Simulation summary

* addition WOCl4(g) + NH3(g) → W(NH2)(OH)Cl4(g): PBE0-D3(BJ)//ωB97X-D3(BJ) (remark: not checked against measurements) enthalpy of the singlet transition state relative to the separated reactants at 298 K 112.3 kJ/mol
* MoSi2 (C11b), (203)[010] symmetric tilt grain boundary: r2SCAN (remark: not checked against measurements) separation work 3.23 J/m2
* aqueous cleavage of the Si-O bond of Si(CH3)3-OSiH3 (a cluster model of a low-k organosilicate) by water (helped by F⁻), explicit solvation by 3 extra waters, 1 molar etchant, direct channel, not via an adduct: PBE0-D3(BJ)/SMD//B3LYP-D4 (remark: this method missed its lab check) Gibbs free energy of association of the separated reactants into the reactant complex at 25 °C 32.9 kJ/mol, Gibbs energy of the transition state relative to the separated reactants (Si-O forms, Si-O breaks and H transfer, 25 °C) 117.0 kJ/mol, product-complex free energy at 25 °C, referenced to the free reactants 31.6 kJ/mol
* gas-phase reaction Ru(C2H5)Cp(CO) + B(OH)(OSiH3)2 → RuH(OB(OSiH3)2)(C2H5)Cp(CO), second reactant: a molecular model of boron's hydroxyl; surface modeled: silica: r2SCAN-D4//ωB97X-D3(BJ) (remark: not checked against measurements; a species has a lower, rearranged form) enthalpy of reaction at 298 K 11.5 kJ/mol
* bare Mo(110), reaction MoO2Cl2 → MoOCl2* + O* at a full inhibitor layer of butylamine (bound by BuNH2 → C4H10N* + ½ H2; 5.9 per nm²), less one molecule per cell,, 1.54 nm² cell: optB88-vdW//r2SCAN+rVV10 (remark: not checked against measurements; other bonds change too) reaction energy with the products still adsorbed, referenced to the separated reactants -3.90 eV
* one additional F atom incorporated in an amorphous MoN matrix, in one cell, at the highest saddle of the easiest endless path, with nearby atoms Mo 2.11, Mo 2.17, Mo 2.23, N 2.25 Å away, without zero-point energy: r2SCAN (remark: not checked against measurements; for H in metallic glasses such barriers are mostly above the measured ones; a learned potential made the glass) permeability activation energy EΦ per atom referenced to F2(g) -0.84 eV, activation energy for diffusion Qd 2.66 eV
* gas-phase dissociation GaCpMe2⁺ → GaCpMe⁺ + CH3: ωB97M-V//ωB97X-D3(BJ) (remark: not checked against measurements) dissociation energy (T = 0 K) 0.74 eV
* a-In–Ga–Zn–O with cation ratio In:Ga:Zn = 1:1:2, Zn atom (bonded to 4 O; 2.75 Å from the defect) at an O vacancy (charge +2; the missing O was bonded to 1 In, 1 Ga and 2 Zn; nearest metals Zn at 2.4 Å, In at 2.5 Å, Zn at 2.7 Å, Zn at 2.9 Å and Ga at 3.0 Å): r2SCAN (remark: not checked against measurements; a learned potential made the glass; includes a lasting rearrangement of the glass; without the cell's charged background, about 0.2 eV higher per unit of positive charge; with the core hole its sign may differ) Zn 1s binding energy shift without final-state effects, relative to the Zn average in the defect-free film 0.12 eV, change in the atom's initial-state Zn 1s binding energy on introducing the defect 0.48 eV
* acid-hydrolytic rupture of the Si–N linkage of Si(NH2)3-NH2 (a molecular model of silicon nitride) by H3O⁺ in aqueous media, 3 extra explicit H2O, [etchant] = 1 M, associative alternative to the lowest pathway found: PBE0-D3(BJ)/SMD//B3LYP-D4 (remark: this method missed its lab check; ωB97M-V's Si-N barriers are far below those from measured etch rates) ΔG‡(25 °C, largest rise from reactants or any earlier minimum) 39.9 kJ/mol
* single Ru adatom on Cu(111) with Mg in a quarter of its top layer: transition-state theory on RPBE with r2SCAN+rVV10's prefactor (remark: not checked against measurements; functionals disagree on its spin; the added element's arrangement is assumed) adatom hop rate per path along the easy diffusion direction at 25 °C 3.4 s⁻¹, adatom hop rate per path along the easy diffusion direction at 100 °C 870 s⁻¹, adatom hop rate per path along the easy diffusion direction at 250 °C 480000 s⁻¹, adatom hop rate per path along the easy diffusion direction at 400 °C 1.6e+07 s⁻¹
* GaAs (gallium arsenide), F incorporated on the As sublattice (F(As)), charge state +2, off-center F, free-carrier scattering neglected, defect concentration 1×10²⁰ cm⁻³: PBEsol (partly with r2SCAN force constants) + T-matrix and Boltzmann transport (remark: the same calculation in r2SCAN missed its lab check on dopants that give free carriers; the defect's scattering is probably a little low) κ_lat at 300 K with the defect modeled as a pure force-constant perturbation 14.8 W m⁻¹ K⁻¹
* clean bixbyite In2O3(111) surface, surface O atom (bonded to 3 In, and to Hf of the adsorbate; 0.1 Å above the adsorbate-free surface's top heavy atom) beside the adsorbed product of the step HfCl4 → HfCl3* + Cl*, surface coverage 0.56 nm⁻²: r2SCAN ΔSCF on r2SCAN+rVV10 geometries (remark: its lab check passed, but had no case like this; the product may have lower forms) O 1s binding energy (referenced to the vacuum level of the adsorbate-free surface, calibrated to one measured line) 534.78 eV, ΔBE(O 1s) vs. the substrate peak -0.16 eV, initial-state component of the O 1s binding energy shift with respect to the substrate line -0.30 eV, final-state contribution to the O 1s core-level shift relative to the substrate peak 0.14 eV
* bare (100) face of TiN, reaction Ru(EtCp)2 → C14H17Ru* + H* (by C-H scission, on the surface's metal atoms; Ru(EtCp)2 = bis(ethylcyclopentadienyl)ruthenium) at a full inhibitor layer of butyltrihydroxysilane (bound by Si(nBu)(OH)3 → SiC4H11O3* + ½ H2; 5.6 per nm²), slab cell with a surface area of 1.78 nm²: rev-vdW-DF2//r2SCAN+rVV10 (remark: not checked against measurements; a surface atom is drawn up, over an unknown barrier; from a constrained structure, not a true saddle) ETS − E(separated reactants) 8.58 eV, TS energy on the inhibited surface relative to that on the uninhibited surface, each at its best site 8.10 eV
* reaction Ir(EtCp)(cod)* → Ir(cyclo[CCH2CH2CHCHCH2CH2CH])(EtCp)* + H* on Ir(111) precovered with 0.6 (EtCp) per nm², 1.61 nm² cell, cod: 1,5-cyclooctadiene: rev-vdW-DF2 (remark: this method missed its lab check on clean surfaces' barriers; any barrier to entering the layer is left out) apparent activation barrier, referenced to the gas-phase reactant -0.70 eV
* gaseous RuO(tmm)(CO)2, tmm: trimethylenemethane: ωB97X-D3(BJ) (remark: a species has a lower, rearranged form) dipole moment 2.43 D
* loss of NH3 from ZrF4(NH3) to give ZrF4 in the gas phase: r2SCAN-D4//ωB97X-D3(BJ) (remark: not checked against measurements) dissociation energy at 0 K 0.93 eV
* amorphous In-Ga-Zn oxide (In:Ga:Zn = 1:2:1), 99 O atoms, defect-free, quenched sample 2: LAK on r2SCAN geometries (remark: such values missed their lab check; a learned potential made the glass) average absolute nuclear quadrupole coupling constant C_Q of ¹⁷O across all sites 3.94 MHz, mean absolute ¹⁷O quadrupolar coupling constant C_Q over the 64 sites coordinated by 3 metal atoms 4.55 MHz, mean absolute ¹⁷O quadrupolar coupling constant C_Q over the 35 sites coordinated by 4 metal atoms 2.81 MHz
* Ag (space group Fm-3m), H migration by the interstitial mechanism, no tunneling: RPBE + harmonic transition-state theory on rescaled r2SCAN geometries and vibrations (remark: the same calculation in r2SCAN missed its lab check on activation energies) base-10 logarithm of the diffusivity D (m²/s) at 100 °C -9.0, base-10 logarithm of the diffusivity D (m²/s) at 400 °C -8.0, base-10 logarithm of the diffusivity D (m²/s) at 800 °C -7.5, apparent activation energy of the diffusion coefficient at 400 °C 0.17 eV, log₁₀[D₀/(m² s⁻¹)] at 400 °C -6.7
* wurtzite InN (space group P63mc), interstitial Ni: r2SCAN nickel Bader net charge at a total defect charge of +2 0.70 e
* InGaZnO4 in the amorphous phase, In atom (bonded to 5 O; 3.04 Å from the defect) at interstitial H (charge -1; as a hydroxyl; nearest metals Ga at 2.3 Å, In at 2.4 Å, Ga at 2.4 Å, Ga at 2.6 Å and In at 3.0 Å): LAK on r2SCAN geometries (remark: such values missed their lab check, which had only other elements; a learned potential made the glass; metals trap two of the electrons, and in HSE06 such forms are almost never as stable as charge +1; includes a lasting rearrangement of the glass) ¹¹⁵In quadrupolar coupling constant C_Q -171 MHz
* the reaction Al(CH3)2Cl* → Al(CH3)2* + Cl* on Al-terminated Al3Ti(110): r2SCAN+rVV10//rev-vdW-DF2 (remark: this method puts whole depositions too far uphill; an adsorbate has partly split) energy change of the surface reaction, each species adsorbed on its own -0.10 eV
* amorphous Si4O5N2, reaction Si-N + H2O → Si-OH + H-N of one molecule with one Si-N bond, at one 1.73 Å bond picked as typical, with the attacked Si bonded to 2 O and 2 N, and the leaving N to 3 Si at angles of 131° and 131° to the bond: rev-vdW-DF2 on r2SCAN+rVV10 geometries (remark: the same calculation in r2SCAN+rVV10 missed its lab check on reaction energies; a learned potential made the glass; the attacked bond doesn't fully break) ΔE_rxn (vs. free molecule + empty glass, negative = favourable) 0.30 eV
* aqueous conversion of [Ti(C8H5O4)(OH)3(H2O)2] (distorted octahedral, singlet, ligand bound by 1 carboxyl O, protonated at carboxyl O) to [Ti(C8H5O4)(OH)3(H2O)] (octahedral, singlet, ligand bound by 2 carboxyl O, protonated at carboxyl O), balanced by liquid water; ligand, in any protonation state: phthalate: LC-ωPBE-D3(BJ)/SMD//B3LYP-D4 with no outer waters (remark: not checked against measurements) ΔG° at 25 °C -9.4 kJ/mol
* OH-terminated α-cristobalite SiO2(101) with 4.9 OH nm⁻² as single silanols, reaction O-H* + GeMe4 → O-GeMe3* + CH4 (first ligand exchange), lateral cell size 1.63 nm²: transition-state theory on HSE06-D3(BJ)//r2SCAN+rVV10 with a CCSD(T) cluster correction (remark: r2SCAN+rVV10 missed its lab check on barriers) log10 of the barrier-crossing rate in s⁻¹ per vacant site from the gas phase at 100 °C and 1 Torr -17.8, log10 of the barrier-crossing rate in s⁻¹ per vacant site from the gas phase at 200 °C and 1 Torr -13.8, log10 of the barrier-crossing rate in s⁻¹ per vacant site from the gas phase at 300 °C and 1 Torr -11.1, log10 of the barrier-crossing rate in s⁻¹ per vacant site from the gas phase at 400 °C and 1 Torr -9.3, log_10 k(100 °C) for barrier crossing by the adsorbed reactant (k in s⁻¹) -13.2, log_10 k(200 °C) for barrier crossing by the adsorbed reactant (k in s⁻¹) -7.9
* β-Ga2O3 (space group C2/m), C on O's site next to interstitial H, charge -1, at a 3-fold site of O, Cs symmetry, atom: the defect's C, with 1 H and 3 Ga as neighbours: r2SCAN Einstein frequency along the stiffest axis (all other atoms fixed) 977 1/cm, single-atom vibrational frequency along the axis of intermediate stiffness with all other atoms frozen 842 1/cm, ν̃_E (softest axis, all other atoms fixed) 694 1/cm
* Br2 adsorbed on Si(100)-(2×1), with one OH and one H on each dimer, and every OH on the same side of the row, coverage 0.85 per nm², reacted: split into 2 × Br (on Si), 1 Br-Br bond opened: HSE06-D3//r2SCAN+rVV10 (remark: not checked against measurements; other products may be lower) reaction energy for chemisorption from the gas, with reaction at the surface (negative = exothermic) -2.94 eV
* amorphous In-Ga-Zn oxide (In:Ga:Zn = 3:1:2), O atom (neighbours Zn at 2.00 Å (which has 4 O), In at 2.12 Å (5 O), In at 2.16 Å (4 O), Zn at 2.49 Å (5 O); 2.7 Å from the defect) at an O vacancy (charge +1; the missing O was bonded to 3 In and 1 Zn; nearest metals Zn at 1.7 Å, In at 2.1 Å, In at 2.4 Å, In at 2.7 Å and In at 3.4 Å): r2SCAN (remark: not checked against measurements; a learned potential made the glass; it may ionize in a larger cell; this form is never the stable one in HSE06) isotropic component of the ¹⁷O hyperfine tensor -57.6 MHz, principal ¹⁷O hyperfine coupling constant of smallest magnitude -41.5 MHz, principal value of A(¹⁷O) with the second-largest magnitude -41.7 MHz, ¹⁷O hyperfine principal value (largest in magnitude) -89.6 MHz
* a-Ga-Zn-O (cation ratio Ga:Zn = 1:2), O atom (of those within 4 Å) whose 1s level changes most at an O vacancy holding one H (charge -1; with two electrons trapped on metals): LAK ΔSCF on r2SCAN geometries (remark: not checked against measurements; a learned potential made the glass; some sites may ionize in a larger cell; some sites include a lasting rearrangement of the glass; most sites are probably less stable than at charge +1) 1σ scatter in ΔEB(O 1s) over 5 sites 0.44 eV
* reaction CF3CH2OCF2CHF2⁺(g) → CHF2CF2OCHCF3(g) + H⁺(g), parent molecule: 1,1,2,2-tetrafluoroethyl 2,2,2-trifluoroethyl ether: ωB97M-V//ωB97X-D3(BJ) (remark: not checked against measurements) dissociation energy (T = 0 K) 6.62 eV
* monoclinic hafnium oxide, H-H pair (H(i)–H(i)), net spin moment: 1 μB for charge -1, 0 μB for charge -2, metastable defect configuration for charge -2: HISS (remark: one charge is never the lowest (negative U); the pair isn't bound at some charges; this method missed its lab check) double acceptor level (−/2−) above Ev 4.44 eV, double acceptor level (−/2−) below Ec 2.14 eV
* gas-phase dissociative ionization e⁻ + MoCl2(PMe3)2 → MoCl(PMe3)2 + Cl⁺ + 2 e⁻: PBE0-D3(BJ)//ωB97X-D3(BJ) (remark: not checked against measurements; a ground state's spin is unsure) thermodynamic threshold energy at 0 K 17.59 eV
* gas-phase DEA reaction NiOBr + e⁻ → NiBr⁻ + O: r2SCAN-D4//ωB97X-D3(BJ) (remark: not checked against measurements; a ground state's spin is unsure) thermodynamic threshold energy at 0 K 2.52 eV